Calculations on Hf<sub>2</sub>NbAu [P4/mmm, no. 123] with GGA-PBEsol yield a density of states within about 0.4 eV of the Fermi energy of 0.975 states/eV per atom and a largest normal-mode wavenumber at the simulation cell's Brillouin-zone center of 188.4 1/cm.